[PET-MAD (a learned potential)] O hopping along Si³⁺-O-Si³⁺ at a Si(111)/SiO2 interface, model A (across 36: Si-O-Si 152°): total-energy change for the migration step = -0.000122 eV, E_mig = 0.772 eV